Simulation summary

Crystal	Space group	Functional	Remark	Energy relative to the composition-weighted average of TiH$_{2}$ and NbH$_{2}$ in their Fm-3m forms [meV atom⁻¹]
Ti3NbH8	Pm-3m	DFT (LDA)	doubtful: it includes the strain energy of another functional's geometry	0.913